## Bi3 Sb1 Te6 (R3m)
rev-vdW-DF2 results
calculated band gap: 0.18 eV

## Pb1 S1 (Cmcm), under an applied pressure of 6 GPa
HSE06 results
remark: doubtful
extinction coefficient at 589 nm: 0.443